When the band of the symmetric C-H stretch of CH3 bonded to N (3 modes per cell) at the reacting site after the step Si-H* + Hf(NEtMe)4 → Si-Hf(NEtMe)3* + HNEtMe on H/Si(100)-(2×1) at 1 ML coverage (one H on each dimerized Si) (1.2 nm² cell) is calculated with PBEsol (remark: the product may have lower forms), the harmonic wavenumber (intensity-weighted mean) is 2869 cm-1. We ran rev-vdW-DF2 on the band of the bend of OH bonded to Si (mixed with the Si-O stretch of OH bonded to Si; motion of the slab's own bonds; one mode per cell) at the reacting site after the step O-H* + Si(nPr)Cl3 → O-Si(nPr)Cl2* + HCl on amorphous SiO2 slab bearing 4.1 OH per square nanometer of surface (1.5 nm² cell) (remark: such values missed their lab check in r2SCAN+rVV10; one small patch, and a learned potential made the glass; the product may have lower forms) and found that its harmonic wavenumber is 943 cm-1.